DFT results

PET-OMAD-S (machine-learned potential) run on TaAgInSn [Pmmm, no. 47] (remark: without LO-TO splitting) finished: highest phonon wavenumber at q = 0 (without LO–TO splitting) = 186 cm-1